Se (space group P3121, #152), under biaxial strain of -1.5% in the (0001) plane
functional: r2SCAN+rVV10
calculated electronic band gap: 0.94 eV
measured: unstrained Se (P3121): band gap 1.8 eV (298 K)